Simulation summary

crystal, space group, system, theory, remark, result
titanium disulfide (TiS₂), P6₃mc, -, HSE06+D3, -, calculated direct band gap 1.128 eV
CrNi2, I4/mmm, "neutral Ni vacancy, 27-atom cell", hybrid DFT (HSE06), -, density of states N(E) averaged over approximately E_F ± 0.4 eV 0.715 states/eV per atom
(112̄0) LaFe₂Si surface, R3̄m, 6.1 Å slab, optPBE-vdW, doubtful, electron work function 3.81 eV
Ca₂Ir₂GaSi, P4mm, "sodium replacing calcium (8-fold site), sublattice concentration 1/8", DFT (r2SCAN), -, cell parameter a 4.193 angstrom; unit-cell parameter c 6.915 angstrom; average nearest-neighbor distance at the 8-coordinate dopant site 3.106 angstrom; per-atom volume change ΔV/V_0 -0.461 %
wurtzite magnesium selenide, -, "iodine replacing selenium, sublattice concentration 1/36", r2SCAN+rVV10, doubtful: it includes the strain energy of another functional's geometry, energy of substitution 2.54 eV
Mo₃PdSe₈, R3̄, -, SevenNet-l3i5 (machine-learned potential), -, E_form -0.26 eV atom⁻¹
Sr₂NbN₃, C2/c, -, sX-LDA, -, calculated band gap 3.00 eV
LiAl₄InS₄Se₄, P4̄2m, -, DFT (r2SCAN), -, m_e* 0.33 m_0